Simulation summary

r2SCAN gives a (010) film of W2Ga2Al7 (about 12 Å thick (on the ordered crystal's own axes), with Pb for the outermost Ga) an electronic density of states near the Fermi level (within about 0.2 eV) of 0.421 states/eV per atom.